monoclinic Li₂NiO₃ [C2/m], element: O | r2SCAN+U | surface oxygen vacancy formation energy 0.34 eV
Ba2SrTi2O7 [I4/mmm] | r2SCAN | surface oxygen vacancy formation energy 5.25 eV